When Si: the Si(001) surface with 1 As, 1 P and 4 H added, structure 20c1b9 is calculated with PBEsol, the energy referenced to the starting point is 0.02 eV.